First-principles data

* sylvanite AgAuTe4, n-type carriers: r2SCAN + spin-orbit coupling (remark: The undoped crystal's own electrons and holes change the coefficient by 10 μV/K or more up to 10¹⁹ per cm³ at 300 K, up to 10²⁰ at 600 K and up to 10²⁰ at 900 K, and the second set's often at heavier doping and lower temperature too. Those values, of which some even have their sign reversed, hang on the overlap, and on giving electrons and holes the same relaxation time. r2SCAN can close a real gap. HSE06 gives these bands a gap of 0.05 eV) maximum S²σ/τ at 600 K for abs(S) ≥ 100 μV/K 32 ×10¹⁰ W/(m K² s)